Calculated properties

Compound & System & Functional & Remark & Result \\
\hline
indium gallium oxide (amorphous, 3 In per 1 Ga) & In atom (bonded to 6 O; 3.15 Å from the defect) at interstitial H (charge +1; as a hydroxyl; nearest metals In at 2.4 Å, In at 2.4 Å, In at 2.8 Å, In at 2.9 Å and In at 2.9 Å) & r2SCAN meta-GGA & not checked against measurements; a learned potential made the glass; without the cell's charged background, about 0.2 eV higher per unit of positive charge; with the core hole its sign may differ & initial-state contribution to the In 1s binding energy shift from the average over In atoms in the defect-free film 0.42 eV; initial-state chemical shift of the In 1s XPS binding energy from the same atom's defect-free value 0.33 eV \\
amorphous Si2N2O & reaction Si-N + CH3OH → Si-OCH3 + H-N of one molecule with one Si-N bond, at one 1.75 Å bond picked as typical, with the attacked Si bonded to 1 O and 3 N, and the leaving N to 3 Si at angles of 87° and 134° to the bond & rev-vdW-DF2 on r²SCAN+rVV10 geometries & not checked against measurements; a learned potential made the glass; other bonds change too & pre-reaction complex (PRC) formation energy from the free gas molecule and the empty glass host -0.51 eV \\
the gas-phase protolysis Ni(EtCp)2 + N2H4 → Ni(NH2NH)(EtCp) + EtCpH & EtCpH: 1-ethylcyclopentadiene & transition-state theory with Eckart tunneling on PW6B95-D3(BJ)//ωB97X-D3(BJ) & the same calculation in ωB97M-V missed its lab check on rates; needs a change of spin, so may be far slower & log10 of the triplet-channel high-pressure limiting rate coefficient in cm³ molecule⁻¹ s⁻¹ at 100 °C -33.5; log10 of the triplet-channel high-pressure limiting rate coefficient in cm³ molecule⁻¹ s⁻¹ at 200 °C -29.6; log10 of the triplet-channel high-pressure limiting rate coefficient in cm³ molecule⁻¹ s⁻¹ at 300 °C -26.9; log10 of the triplet-channel high-pressure limiting rate coefficient in cm³ molecule⁻¹ s⁻¹ at 400 °C -25.1 \\
reaction Br$_2$ + GeH$_2$(GeH$_3$)$_2$ → GeH$_3$Br + GeH$_2$Br(GeH$_3$) in aqueous solution & non-ionized species at 1 mol·L⁻¹ in pure water, solvent not modeled explicitly & DLPNO-CCSD(T)/CBS//B3LYP-D4 plus ωB97M-V/SMD solvation & checked against only a few measurements & free-energy change ΔG from reactants to products at 25 °C -232.7 kJ mol⁻¹ \\